Calculated properties

With r²SCAN, with a core hole, we obtain for ZrSnO<sub>4</sub> (P2/c) (element: O) a mean O 1s binding energy with a core hole of 527.90 eV and a range of the O 1s binding energies over the sites of 0.16 eV.